compound, symmetry, case, theory, perpendicular strain ε⊥ along the (001) normal [%]
chalcopyrite AgGaS2, I-42d, -1.5% biaxial strain in the (001) plane, r2SCAN, 2.211
tetragonal LiCa2PSe, P4/mmm, -4.5% biaxial strain in the (001) plane, r2SCAN, 0.406
tetragonal La3Ga2, I4/mmm, +1.5% biaxial strain in the (001) plane, r2SCAN, -2.309
tetragonal Ge5Si, I-4m2, +1.6% biaxial strain in the (001) plane, HSE06, -0.969
tetragonal Sr2CuZnO4, P4/mmm, -1% biaxial strain in the (001) plane, r2SCAN, 0.485
tetragonal AlBP2, P-4m2, +0.5% biaxial strain in the (001) plane, r2SCAN, -0.289
tetragonal Hf2Si, I4/mcm, +1.2% biaxial strain in the (001) plane, r2SCAN, -0.598
tetragonal MgLa2Y, P4mm, -1.6% biaxial strain in the (001) plane, r2SCAN, 2.547
tetragonal Zn2SnSiAs4, I-42m, -1.6% biaxial strain in the (001) plane, HSE06, 1.476
tetragonal AgInAt4, I-4, +1.6% biaxial strain in the (001) plane, r2SCAN, -1.793
tetragonal Ti3Cu4, I4/mmm, +1% biaxial strain in the (001) plane, r2SCAN, -0.953
tetragonal CoNiTe2O2, P4mm, +1.2% biaxial strain in the (001) plane, PBEsol, -1.613
hexagonal Ca2PtAuP2, P-6m2, +3% biaxial strain in the (001) plane, r2SCAN, -2.244
Ti4Cr, I4/m, -1.5% biaxial strain in the (001) plane, PBEsol, 1.151
chalcopyrite ZnSnAs2, I-42d, +1% biaxial strain in the (001) plane, HSE06, -0.934
Cs4BaSr3Bi4, I-42m, -1.6% biaxial strain in the (001) plane, HSE06, 1.418